With PBE0@PBE, we obtain for ZnMg2O3 (P2_1/m) a calculated largest energy gap near the Fermi level of 5.704 eV and a calculated E_LUMO − E_HOMO of 5.704 eV. With DFT-PBEsol, we obtain for S substituting for Se (site 2 of 3) in Cd4Se3Te (Cm) (1 in 12) a calculated largest energy gap near the Fermi level of 0.302 eV and a calculated E_LUMO − E_HOMO of 0.302 eV. Calculations on neutral Se on the Te site (Se_Te) (next to 3 In) in ordered In0.75Ga0.25Te0.5Se0.5 (P3m1) (32-atom simulation cell) with HSE06@PBE yield a calculated largest energy gap near the Fermi level of 0.694 eV and a calculated E_LUMO − E_HOMO of 0.694 eV. With PW91, we obtain for P substituting for N in Li2CN2 (I4/mmm) (1 in 18) a calculated largest energy gap near the Fermi level of 3.202 eV and a calculated E_LUMO − E_HOMO of 3.202 eV.